m-HfO2, Y at the Hf position complexed with C at the O position, charge +2, spin 1/2, on the O site with 3 Hf at a mean 2.08 Å, about C1 symmetry, nucleus: Hf with 6 O at 2.06 to 2.22 Å and 1 C at 2.30 Å, 2.3 Å from the atom with the most spin | r2SCAN on HSE06 geometries (remark: the isotropic part lacks core polarization) | isotropic component of the ¹⁷⁷Hf hyperfine tensor: 36.9 MHz | dipolar ¹⁷⁷Hf hyperfine coupling constant T (A∥ = a_iso + 2T): 11.1 MHz